TaPt₅ (C2/m), -3% (001) biaxial strain
functional: LDA
density of states within about 0.2 eV of the Fermi level: 0.617 states/eV per atom